Computed values

DFT-HSE06 gives SrGa2As2 (P2/m) a formation energy of -0.75 eV atom⁻¹.